Compound, Symmetry, System, Theory, Remark, Result
Ba2TlPCl2, "P-6m2, No. 187", -, PBEsol, -, frequency of the lowest Γ-point optical mode (negative values denote imaginary frequencies) 25.95 cm^-1
C11H17NO3, "P1, No. 1", -1.5% strain applied along the [001] axis, rVV10, doubtful, hole conductivity effective mass (directional harmonic mean) 4.386 m0
FeIn2, Fddd, -, optB88-vdW, not the ground state, magnetization M 0.63 Bohr magnetons per atom
Rb2InBiCl6, "R3, No. 146", -, r2SCAN, -, ΔHf -1.57 eV atom⁻¹